Simulation summary

Calculations on the point defect V_Sb× (site 4 of 4) in monoclinic Ga₃AlSb₄ (Pm) (calculated in a cell of 32 atoms) with r2SCAN yield a calculated width of the largest electronic gap close to E_F of 0.365 eV and a calculated HOMO-LUMO energy gap ΔE_HL of 0.000 eV. Calculations on a neutral Se vacancy (next to 1 Cd and 3 Hg) in BeCdHg6Se8 (P-42m) (32-atom cell) with evGW@r2SCAN yield a calculated width of the largest electronic gap close to E_F of 0.988 eV and a calculated HOMO-LUMO energy gap ΔE_HL of 0.988 eV.